| Crystal | Theory | Remark | Log10 of the forward rate constant in s⁻¹ (200 °C) | Log10 of the forward rate constant in s⁻¹ (300 °C) | Log10 of the forward rate constant in s⁻¹ (400 °C) | Log10 of the backward rate constant in s⁻¹ (300 °C, per site at unit coverages) |
|---|---|---|---|---|---|---|
| dissociation of adsorbed CHCCHCC into adsorbed CHCC and CHC on the Al-terminated NiAl(100) surface | harmonic transition-state theory on rev-vdW-DF2 | this method missed its lab check on barriers; the barrier may be too low, as DFT didn't follow the whole path | -1.7 | 0.8 | 2.6 | 0.6 |